According to r2SCAN+rVV10, C6H10S in C2/c has a mean C on-site force constant of 774 N/m, a mean H on-site force constant of 222 N/m and a mean S on-site force constant of 258 N/m.